Computed values

compound & space group & case & functional & remark & result & expt. \\
\hline
TiTaSi2 & Pmm2 & - & LDA & - & density of electronic states g(E) within roughly 0.2 eV on either side of the Fermi level 0.401 states/eV per atom; ⟨v$_{F}$⟩ 6.192 10⁵ m/s & - \\
K$_{4}$FeO$_{3}$ & C2/m & - & r2SCAN & - & net magnetization 0.5 μB per atom & - \\
beta-zinc diphosphide & P2$_{1}$/c & - & PBE+D3 & doubtful: it includes the strain energy of another functional's geometry & formation energy from the elements -0.2 eV/atom & ZnP2 (phase not stated): formation enthalpy -0.3513 eV/atom (298 K, relative to white phosphorus) \\
AgFeC$_{2}$O$_{6}$ & R$\bar{3}$ & - & PBE0 & not the ground state & theoretical band gap 3.2 eV & - \\
HfZrGe2O8 & Pm & - & PBEsol & - & harmonic mean of the directional hole effective masses 2.185 m0 & - \\
Pb$_{3}$CdTe$_{4}$ & Imma & biaxially strained by -2.4% in the (100) plane & PBEsol & - & elastic strain energy 16.82 meV atom⁻¹; average of the two in-plane principal stresses (tension taken as positive) -3.695 GPa & - \\
Hf$_{3}$Co$_{3}$Ge$_{2}$Si & P$\bar{6}$ & - & PBEsol & - & formation energy from the elements -0.8 eV/atom & - \\
CuPt-ordered InGaP2 & R3m & at 1.5 GPa & mBJ & - & theoretical band gap 1.8 eV & InGaP2 (R3m) at ambient pressure: band gap 1.8 eV (spontaneously ordered sample, approximate value) \\
cadmium iodide & - & nanosheet, both in-plane lattice constants changed by +1.5% & SevenNet-0 (machine-learned potential) & - & lowest zone-center optical phonon frequency (negative if imaginary) 43.23 cm⁻¹ & - \\
CdBi2Se4 & - & sheet, on the lattice of PbBi2Se4 & PBEsol & - & ionization energy 5.8 eV & - \\
Ti$_{3}$HfCN$_{3}$ & Amm2 & - & r2SCAN & - & density of electronic states g(E) within roughly 0.2 eV on either side of the Fermi level 0.367 states/eV per atom & - \\
WNb$_{2}$CN$_{2}$ & Immm & - & LDA & - & cell volume per atom 10 Å³ per atom & - \\
CeRu2Si2 & I4/mmm & -1% (001) biaxial strain & SevenNet-0 (machine-learned potential) & - & elastic strain energy 2.720 meV atom⁻¹; average of the two in-plane principal stresses (tension taken as positive) -2.573 GPa & - \\
ordered In$_{0.5}$Ga$_{0.5}$S$_{0.5}$Se$_{0.5}$ & - & nanosheet & HSE06@PBE & - & conduction band minimum below the vacuum level 3.9 eV & - \\
ordered W$_{0.5}$Mo$_{0.5}$Al$_{5}$ & P312 & applied [11$\bar{2}$0]–[1$\bar{1}$00] shear of +4.5% & PBE & - & mean NN distance 2.748 Å; distance from molybdenum to the closest atom in its first coordination shell 2.742 Å; maximum first-shell bond length around molybdenum 2.901 Å & - \\
cerussite (PbCO3) & Pnma & +2% biaxial strain in the (001) plane & PBEsol & - & theoretical band gap 3.3 eV & unstrained PbCO3 (Pnma): band gap 4.4 eV \\